{"formula": "(100)-oriented AuAg2 surface", "sg": "Immm", "case": "t_film = 5.7 Å", "xc": "r2SCAN+SOC", "remark": "doubtful", "density of states within about 0.2 eV of the Fermi energy [states/eV per atom]": 0.357}
{"formula": "barium aluminum niobate (Ba2AlNbO6)", "sg": "P4/mmm", "case": "neutral oxygen-site vacancy (V_O) (next to 2 Al), 40-atom cell, chemical potentials of the pure elements", "xc": "DFT-r2SCAN", "formation energy [eV]": 4.67}